Computed values

According to rev-vdW-DF2, N in a subsurface interstice of ferromagnetic Co(0001) (least strongly bound atom of the N adlayer (4.2 nm⁻², 2 per cell), lowest-energy site at a depth of 2.15 to 4.3 Å, other adatoms remaining on the surface) (remark: this method missed its lab check on pure metals) has an energy relative to N on the surface of 0.86 eV.

At the BEEF-vdW on rescaled rev-vdW-DF2 geometries level, tetragonal MoSi2(110) (Mo/Si-terminated) with N in a subsurface interstitial site (nitrogen overlayer of 9.3 atoms/nm² (5 per cell), most loosely bound atom at its most stable interstitial site within a depth of 2.15 Å, others left adsorbed) (remark: the same calculation in rev-vdW-DF2 missed its lab check on pure metals; the layer reconstructs the surface, and other reconstructions may be lower; a whole plane shifted sideways, so it may depend on the slab's size; reference state: metastable, as a structure with another adatom moved lies lower) shows an energy relative to N on the surface of -0.76 eV.

According to r2SCAN+rVV10 on rescaled rev-vdW-DF2 geometries, subsurface N interstitial in Pt(111) (nitrogen overlayer of 10.6 atoms/nm² (5 per cell), most loosely bound atom at its most stable interstitial site within a depth of 2.15 Å, others left adsorbed) (remark: the same calculation in rev-vdW-DF2 missed its lab check on pure metals; reference state: metastable, as a structure with two adatoms bonded lies lower) has an energy relative to N on the surface of 0.11 eV.